## cubic Y2O3, silicon-aluminum pair (Si_{Y}–Al_{Y}), charge 0, spin 1/2, on the Y site with 6 O at a mean 2.28 Å and the Y site with 6 O at a mean 2.28 Å, about C1 symmetry, nucleus: O with 4 Y at 2.22 to 2.37 Å, 2.37 Å from the atom with the most spin
r²SCAN on HSE06 geometries results
remark: this charge is never the stable one; in a test radical the isotropic part was over 25% off the all-electron value
isotropic part of the ¹⁷O hyperfine tensor: -18.2 MHz
¹⁷O anisotropic hfi parameter (A∥ − a)/2: -3.30 MHz